{"formula": "HfNi4Ga3", "sg": "No. 229", "xc": "DFT-r2SCAN", "net spin moment [μ_B/atom]": 0.0}
{"formula": "KTlBr4", "sg": "No. 88", "xc": "DFT-PBE", "net spin moment [μ_B/atom]": 0.0}
{"formula": "D022 NbPd3", "xc": "DFT-r2SCAN", "net spin moment [μ_B/atom]": 0.0}
{"formula": "MgCuGa", "sg": "Pnma", "xc": "DFT-r2SCAN", "net spin moment [μ_B/atom]": 0.0}
{"formula": "CuNi(TeO3)2", "sg": "No. 14", "xc": "r2SCAN+U", "remark": "the magnetic order is undecided", "net spin moment [μ_B/atom]": 0.0}
{"formula": "NiMn2FeO6", "sg": "No. 146", "xc": "DFT-r2SCAN", "net spin moment [μ_B/atom]": 0.0}
{"formula": "MgTiH4", "sg": "P4/mmm", "xc": "DFT-r2SCAN", "net spin moment [μ_B/atom]": 0.0}
{"formula": "NaB2AsO6", "sg": "I41/a", "xc": "DFT-r2SCAN", "net spin moment [μ_B/atom]": 0.0}
{"formula": "TlAgTe2", "sg": "No. 129", "xc": "r2SCAN+rVV10", "net spin moment [μ_B/atom]": 0.0}
{"formula": "LuPdAl", "sg": "No. 194", "xc": "DFT-r2SCAN", "net spin moment [μ_B/atom]": 0.0}
{"formula": "K2TeBr6", "sg": "No. 128", "xc": "r2SCAN+rVV10", "net spin moment [μ_B/atom]": 0.0}
{"formula": "double perovskite La2MgZrO6", "xc": "DFT-HSE06", "net spin moment [μ_B/atom]": 0.0}
{"formula": "SrCrHO2", "sg": "No. 123", "xc": "DFT-r2SCAN", "net spin moment [μ_B/atom]": 0.0}
{"formula": "Ca2MnSbO6", "sg": "No. 14", "xc": "DFT-PBE", "net spin moment [μ_B/atom]": 0.0}
{"formula": "SmCuP2", "sg": "I4/mmm", "xc": "DFT-r2SCAN", "remark": "4f moments left out", "net spin moment [μ_B/atom]": 0.0}
{"formula": "Li2BaMg2Ge2", "sg": "No. 166", "xc": "DFT-r2SCAN", "net spin moment [μ_B/atom]": 0.0}
{"formula": "MgNiRhGa", "sg": "No. 216", "xc": "DFT-r2SCAN", "net spin moment [μ_B/atom]": 0.0}
{"formula": "Mg(ClO2)2·6H2O", "sg": "No. 137", "xc": "r2SCAN+rVV10", "net spin moment [μ_B/atom]": 0.0}
{"formula": "La2NiZnPb2", "sg": "P3m1", "xc": "DFT-r2SCAN", "net spin moment [μ_B/atom]": 0.0}
{"formula": "Mn4FeCo2", "sg": "P4/nmm", "xc": "DFT-r2SCAN", "net spin moment [μ_B/atom]": 0.0}
{"formula": "Ba2Mn3Sb2O2", "sg": "No. 139", "xc": "r2SCAN+rVV10", "net spin moment [μ_B/atom]": 0.0}
{"formula": "Cs2RbIrCl6", "sg": "No. 225", "xc": "r2SCAN+rVV10", "net spin moment [μ_B/atom]": 0.0}
{"formula": "HgMo2F6", "sg": "No. 225", "xc": "DFT-r2SCAN", "net spin moment [μ_B/atom]": 0.0}
{"formula": "LaMgPd2", "sg": "Fm-3m", "xc": "DFT-PBE", "net spin moment [μ_B/atom]": 0.0}